low-density a-InGaZnO₄ (ρ = 4.75 g/cm³), O atom (bonded to 2 In and 1 Zn; 3.48 Å from the defect) at interstitial H (charge +1; as a hydroxyl; nearest metals Zn at 2.6 Å, Zn at 2.6 Å and In at 3.1 Å) / DFT-r2SCAN (remark: not checked against measurements; a learned potential made the glass; without the cell's charged background, about 0.2 eV higher per unit of positive charge; with the core hole its sign may differ) / initial-state O 1s core-level shift (CLS) from the mean O binding energy in the defect-free film: 0.15 eV / initial-state chemical shift of the O 1s XPS binding energy from the same atom's defect-free value: 0.09 eV